tetragonal CsO2 (I4/mmm), (001) surface, 14.3 Å film by PBEsol => mean NN distance 1.845 Å, slab thickness d between the centres of the outermost atoms 11.93 Å, shortest interatomic distance 1.340 Å
AuCuAl₄ (110) (Cmme), 8.8 Å slab by PBEsol => mean NN distance 2.509 Å, slab thickness d between the centres of the outermost atoms 7.236 Å, shortest interatomic distance 2.405 Å